According to r2SCAN, the (106) facet of YSc5Pd6 (P4/mmm, tetragonal) has a surface energy per unit area of 1.26 J/m^2.

According to r2SCAN, the (112) facet of PmAlSi (I41md, tetragonal) has a surface energy per unit area of 1.13 J/m^2.